First-principles data

[HSE06 ΔSCF on r²SCAN geometries] zinc-blende Si0.5Ge0.5, Si_i defect, an ordered alloy, charge 0, atom: Ge with 2 Ge at 2.43 to 2.63 Å and 5 Si at 2.48 to 2.92 Å, part of the defect (remark: such values missed their lab check; one k-point can split like atoms by about 0.3 eV): Ge 2p core-level shift relative to the perfect crystal = -0.04 eV
[PBEsol ΔSCF on r²SCAN geometries] argutite (GeO2), Si_Ge defect, charge 0, atom: Ge with 6 O at 1.89 to 1.90 Å, 2.8 Å from the defect (remark: such values missed their lab check): Ge 2p core-level shift relative to the perfect crystal = 0.05 eV